DFT results

Compound, Symmetry, System, Method, Surface energy per unit area [J m⁻²], lab value
Ba3N, "P63/mcm, no. 193", "(11-20) facet, top layer Ba, then 2 Ba", r²SCAN+rVV10, 0.32, -
CaSn, Cmcm, "(010) surface, ending in Ca over Sn", DFT (r2SCAN), 0.44, -
Sc4BBi2, "I4/mmm, no. 139", "(1 0 3) facet, top layer a half layer of Sc, then Sc and Bi", DFT (r2SCAN), 1.19, -
rock-salt magnesium oxide, -, "(1 1 0) facet, top layer a half layer of MgO, then MgO", DFT (r2SCAN), 1.83, "MgO (Fm-3m): mean surface energy = 1 J/m² (298 K, in vacuum or inert gas)"
Rb2LiDyBr6, "Fm-3m, no. 225", "(1 1 0) facet, top layer a half layer of Br, then Rb2LiDyBr2", r²SCAN+rVV10, 0.25, -
MnTaV2O8, "Cmmm, no. 65", "(1 0 0) facet, top layer 2 O, then MnTaV2O4", DFT (r2SCAN), 0.58, -
K3NS2O6·H2O, "P-1, no. 2", "(0 0 1) facet, top layer H, then KO", DFT (r2SCAN), 0.25, -
RuSi2, "Cmce, no. 64", "(1 0 0) facet, top layer Ru, then 4 Si", DFT (r2SCAN), 2.39, -